First-principles data

[r²SCAN+rVV10] Cl/Si(001)-(2×1) with ε∥ = −1.5%, reaction GeH4(g) + Cl* → H* + GeH3Cl(g) (exchange with a surface group; the two bonds swap partners) at a surface Si atom, 2.29 nm² surface cell: ZPE shift of the forward reaction barrier, from the adsorbed state = -0.01 eV, change in the transition-state energy on including ZPE, versus separated reactants = 0.02 eV, ΔE_ZPE of adsorption, prior to reaction = 0.03 eV, ZPE correction to the reaction energy, separated reactants → separated products = 0.03 eV
[CCSD(T)//ωB97X-D3(BJ)] gas-phase dissociative ionization e⁻ + PhOMe → OPh⁺ + CH3 + 2 e⁻, parent molecule: anisole: minimum energy thermochemically required for the reaction at 0 K = 11.29 eV
[r²SCAN+rVV10] substrate-free ZrO2 film 8 cation layers thick, cut parallel to the (110) plane of the monoclinic P21/c crystal, uncapped, biaxial strain: +1.5% (remark: not checked against measurements): average Bader charge on the cations of cation plane 1, counting inwards from the surface (mean of the two sides) = 2.60 e, average Bader charge on the cations of cation plane 2, counting inwards from the surface (mean of the two sides) = 2.65 e, average Bader charge on the cations of cation plane 3, counting inwards from the surface (mean of the two sides) = 2.67 e, average Bader charge on the cations of cation plane 4, counting inwards from the surface (mean of the two sides) = 2.67 e
[r2SCAN] B_Si close to the interface of the a-SiO2/a-InGaZnO4 heterostructure, model no. 2, within non-crystalline SiO2, 3.0 Å from interface no. 1 (remark: one site in one model; shallow levels aren't counted; includes a wider rearrangement of the stack): preferred charge state for a Fermi level at the valence band top of amorphous InGaZnO4 = 0.00 e, defect charge state with the Fermi level at the conduction band edge of amorphous InGaZnO4 = -1 e
[RPBE on r²SCAN geometries] rhodium in Fm-3m, #225, rhenium replacing rhodium at the intrinsic stacking fault on the (111) plane (remark: not checked against measurements): segregation energy at the site closest to the fault plane (negative = bound) = -0.111 eV
[harmonic transition-state theory on optB88-vdW//rev-vdW-DF2] reaction Mo(cyclo[CCHCHCHCHCH])* → Mo* + cyclo[CCHCHCHCHCH]* on Mo(321) precovered with 7.2 C per nm², surface cell area 1.11 nm² (remark: the same calculation in rev-vdW-DF2 missed its lab check on clean surfaces' barriers; the surface itself rearranges; the layer rearranges into a higher form than its reference, and a lower one may exist; the barrier may be far too high, as the path may not begin at the reactant's lowest pose): log10 of the forward rate constant in s⁻¹ at 200 °C = -0.6, log10 of the forward rate constant in s⁻¹ at 300 °C = 2.0, log10 of the forward rate constant in s⁻¹ at 400 °C = 3.8, log10 kb (s⁻¹ per site, unit coverages) at 300 °C = 0.4
[r2SCAN] a Si dangling bond (backed by two Si and one O) with added F near the interface of HfO2/nitrided SiO2 on Si(001), 0.4 Å into the Si from interface 4, the lower (001) face of Si against SiO2 (remark: one site in one model; the site was built around H, so may be tight; a lower structure may be missing; not checked against measurements): binding energy Eb referenced to an isolated F atom, positive for a bound state, with the defect charge unchanged at 0 = 6.32 eV, energy required to remove F as a free atom with EF at the top of the Si valence band = 6.32 eV, binding energy relative to an isolated F atom with the Fermi level at Si midgap (positive = bound) = 6.32 eV, binding energy relative to an isolated F atom with the Fermi level at the Si conduction band minimum (positive = bound) = 6.32 eV
[PBEsol (partly with r²SCAN force constants) + T-matrix and Boltzmann transport] 4H-silicon carbide, iridium atom occupying a carbon lattice site (Ir_C), polytype 4H, cubic (k) C site, charge state +1, N_def = 1E20 cm^-3, carrier scattering of phonons omitted (remark: the same calculation in r2SCAN missed its lab check on dopants that give free carriers; from a small supercell, whose images affect the defect strongly): ⟨τph-def⁻¹⟩ at 2 THz (mass difference only) = 5.9 ns⁻¹, ⟨τph-def⁻¹⟩ at 3 THz (mass difference only) = 92 ns⁻¹, ⟨τph-def⁻¹⟩ at 4 THz (mass difference only) = 810 ns⁻¹, ⟨τph-def⁻¹⟩ at 6 THz (mass difference only) = 110 ns⁻¹, ⟨τph-def⁻¹⟩ at 8 THz (mass difference only) = 59 ns⁻¹, ⟨τph-def⁻¹⟩ at 12 THz (mass difference only) = 87 ns⁻¹
[r²SCAN+rVV10] Ru(EtCp)2 adsorbed on bare NiSi(010), in the setting Pnma, whose b is the shortest axis, coverage 0.44 × 10¹⁴ cm⁻², molecular state (remark: the thin slab distorts; the surface is metastable, as it has a lower form): minimum C-Si distance between adsorbate C and surface Si = 2.18 Å, maximum adsorption-induced Ru–C bond length change = 0.067 Å, largest change in C-C bond length on adsorption = 0.046 Å, maximum adsorption-induced C–H bond length change = 0.022 Å
[r²SCAN+rVV10] amorphous Al2O3 surface with an OH density of 7.2 nm⁻², reaction O-H* + MoCl5 → O-MoCl4* + HCl at a full inhibitor layer of butyl(dimethylamino)dimethylsilane (bound by SiMe2(nBu)(NMe2) + H* → SiC6H15* + C2H7N; 2.7 per nm²), less one molecule per cell,, 1.11 nm² supercell (remark: not checked against measurements; an unconfirmed saddle; one patch of a glass that a learned potential made; the reference layer relaxed to a lower form; the slab has a lower form): transition-state energy relative to the separated reactants = -0.12 eV, transition-state energy relative to the adsorbed state = 1.10 eV, ΔE‡ shift of the TS level by the inhibitor (inhibited − uninhibited, best site on each) = 1.19 eV
[optB88-vdW//rev-vdW-DF2] reaction Ti(CH2)* → Ti* + CH2* on Si-terminated C49-TiSi2(021) (axes a < c < b) (remark: the same calculation in rev-vdW-DF2 missed its lab check; the saddle has no imaginary mode on a rigid slab; an earlier saddle may be higher): Ea from the adsorbed reactant = 0.27 eV
[transition-state theory on r²SCAN+rVV10] hydroxylated bixbyite In2O3(111), with 3.4 bridging OH per nm², reaction O-H* + O-InMe2* → (O)2InMe* + CH4 (later ligand exchange; following O-H* + InMe3 → O-InMe2* + CH4; the grafted In is bonded to one O and one OH of the surface), 1.78 nm² cell (remark: this method missed its lab check on barriers; a lower path may exist): decadic logarithm of the kinetic constant for passing over the barrier, k in s⁻¹, at 100 °C = -4.3, decadic logarithm of the kinetic constant for passing over the barrier, k in s⁻¹, at 200 °C = -0.6, decadic logarithm of the kinetic constant for passing over the barrier, k in s⁻¹, at 300 °C = 1.8, decadic logarithm of the kinetic constant for passing over the barrier, k in s⁻¹, at 400 °C = 3.5